hydroxylated hexagonal La2O3(0001), with 10.0 OH per nm², surface O atom (bonded to H and La, and to Hf of the adsorbate; donating an H bond to O; 0.2 Å above the adsorbate-free surface's top heavy atom) beside the adsorbed product of the step O-Hf(C5H5)(NMe2)2* + H2O → O-Hf(C5H5)(NMe2)(OH)* + HNMe2 (earlier: HfCp(NMe2)3 binds at O-H and loses NMe2 as HNMe2), coverage 0.83 per nm² by r2SCAN ΔSCF on r2SCAN+rVV10 geometries (remark: its lab check passed, but had no case like this; one of several forms of this termination; the surface is metastable, as it has a lower form; the substrate's O line converged slowly; the product may have lower forms) → initial-state component of the O 1s binding energy shift with respect to the substrate line 1.24 eV